hexagonal CaHg3 (P6_3/mmc) by r2SCAN+rVV10 => density 11.19 g/cm3, signed distance to the hull of all other phases (positive above) -29 meV per atom, E_coh 1.57 eV per atom, DOS at the Fermi level 0.40 per eV per atom
monoclinic C36NNb6Zr30 (Cm), non-spin-polarized by r2SCAN meta-GGA => density 6.71 g/cm3, E_coh 7.61 eV per atom, DOS at the Fermi level 0.202 per eV per atom
monoclinic CrCu8S8Se4Sn3 (Cm) by r2SCAN meta-GGA => density 5.05 g/cm3, signed distance to the hull of all other phases (positive above) 61 meV per atom, E_coh 3.66 eV per atom, DOS at the Fermi level 0.14 per eV per atom
tetragonal CaO2Y2 (I4/mmm) by r2SCAN+rVV10 => density 3.19 g/cm3, signed distance to the hull of all other phases (positive above) 85 meV per atom, E_coh 5.85 eV per atom, DOS at the Fermi level 0.57 per eV per atom
cubic Nb8O24Sr5 (Pm-3m) by r2SCAN meta-GGA => density 5.17 g/cm3, signed distance to the hull of all other phases (positive above) 26 meV per atom, E_coh 6.58 eV per atom, DOS at the Fermi level 0.17 per eV per atom
cubic double perovskite Ba2O6ReZn by r2SCAN meta-GGA => density 7.77 g/cm3, signed distance to the hull of all other phases (positive above) 3 meV per atom, E_coh 5.41 eV per atom
gamma-yttrium disilicate by r2SCAN meta-GGA => density 4.05 g/cm3, signed distance to the hull of all other phases (positive above) -22 meV per atom, E_coh 6.91 eV per atom [lab value: density 4.04 g/cm³ (γ, theoretical (X-ray) density)]
monoclinic CuZr (Cm) by r2SCAN+rVV10 => density 7.48 g/cm3, signed distance to the hull of all other phases (positive above) 22 meV per atom, E_coh 5.20 eV per atom, DOS at the Fermi level 0.88 per eV per atom [lab value: CuZr (amorphous, metallic glass): density 7.33 g/cm³]
Ag3AsS4 (Pmn21) by r2SCAN meta-GGA => density 4.84 g/cm3, signed distance to the hull of all other phases (positive above) -2 meV per atom, E_coh 3.06 eV per atom
α-gallium phosphate by r2SCAN+rVV10 => density 3.67 g/cm3, signed distance to the hull of all other phases (positive above) -47 meV per atom, E_coh 5.31 eV per atom [lab value: density 3.54 g/cm³ (trigonal (quartz form), X-ray density)]
γ-CuI (F-43m) by r2SCAN meta-GGA => density 5.79 g/cm3, signed distance to the hull of all other phases (positive above) 22 meV per atom, E_coh 2.77 eV per atom [lab value: density 5.65 g/cm³ (298 K), cohesive energy 124.6 kcal/mol (298 K)]
Ti3SiN2 (P63/mmc) by r2SCAN meta-GGA => density 4.89 g/cm3, signed distance to the hull of all other phases (positive above) 42 meV per atom, E_coh 6.23 eV per atom, DOS at the Fermi level 0.39 per eV per atom